Calculated properties

Lu₂RuAl intermetallic (P4/mmm), (104)-oriented surface by r2SCAN -> WF 3.7 eV
Cu2Al3 (P-3m1), (11-20) surface by r2SCAN -> WF 4.6 eV
vanadium technetium arsenide VTc₂As (Fm3̄m), (311)-oriented surface by r2SCAN+rVV10 -> WF 4.4 eV
calcium gadolinium scandium oxide CaGdSc₄O₈ (Pmn2₁), (010)-oriented surface by r2SCAN -> WF 3.3 eV
calcium bismuth ruthenium oxide Ca₂BiRu₂O₇ (Cmc2₁), (100)-oriented surface by r2SCAN+rVV10 -> WF 2.6 eV
titanium nickel boride TiNiB₂ (Cmcm), (131)-oriented surface, treated as non-magnetic by r2SCAN -> WF 4.8 eV
calcium hafnium zirconium nitride CaHf₂ZrN₄ (R3̄m), (011̄8)-oriented surface by r2SCAN -> WF 2.5 eV
thorium ruthenium zinc hydride ThRuZnH₂ (P6₃/mmc), (112̄4)-oriented surface by PBEsol -> WF 3.8 eV